Simulation summary

| crystal | system | functional | remark | ²⁷Al isotropic hyperfine coupling constant [MHz] | ²⁷Al dipolar hyperfine coupling b (A∥ = a_iso + 2b) [MHz] |
|---|---|---|---|---|---|
| w-AlN | oxygen–hafnium complex (O_N–Hf_Al), charge -1, spin 1/2, about Cs symmetry, nucleus: Al with 4 N at 1.88 to 1.89 Å, 5.32 Å from the atom with the most spin, mean of 2 alike | PBEsol on HSE06 geometries | the isotropic part lacks core polarization | 19.9 | 1.23 |
| theta-Al₂O₃ | hydrogen–nitrogen complex (Hᵢ–N_O), charge -1, spin 1/2, on the O site with 3 Al at a mean 1.83 Å, about Cs symmetry, nucleus: Al with 6 O at 1.78 to 2.03 Å, 4.69 Å from the atom with the most spin | HSE06 | this charge is never the stable one; the isotropic part lacks core polarization | 75.1 | 2.55 |
| h-BN | nitrogen–aluminum complex (N_B–Al_B), at the measured lattice, charge +1, spin 1/2, about C1 symmetry, nucleus: Al with 4 N at 1.74 to 2.04 Å, part of the defect, 2.75 Å from the atom with the most spin | HSE06 | the isotropic part lacks core polarization | 11.1 | 1.77 |